Calculated properties

crystal  space group  case  theory  calculated gap between filled and empty levels [eV]
K2PbSnAs2  P3m1, no. 156  neutral As on the Sn site, cell size N_atoms = 24  HSE06  0.000
InGaPSb  Cm, no. 8  -  r2SCAN  0.078
Ta3Nb3AsP5  P1, no. 1  neutral Nb on the P site (site 2 of 5), cell size N_atoms = 48  HSE06  0.000
In2GaAs2Sb  P1  Zn substituting for Ga (next to 3 As and 1 Sb), 1 in 6  HSE06  0.000
Ca2GeP2  Cmc21, no. 36  neutral Ge vacancy defect, cell size N_atoms = 30  PBEsol  0.000
chalcopyrite CuTlS2  I-42d  neutral Tl-on-S antisite, 32-atom cell  vdW-DF2  0.000
Ga7P6Sb  R3m, no. 160  neutral Ga vacancy defect (site 6 of 7), cell size N_atoms = 42  SOGGA11  0.000
1T-titanium(IV) sulfide  P-3m1, no. 164  substitutional Si on the Ti site, 1 out of 9  vdW-DF3-opt2  0.000